With r2SCAN+rVV10//rev-vdW-DF2, we obtain for splitting of Ru(PF3)5* into co-products Ru(PF3)4* and PF3* on the (0001) face of ruthenium (remark: this method puts whole depositions too far uphill) a Δ_rE for separately adsorbed species of -3.44 eV.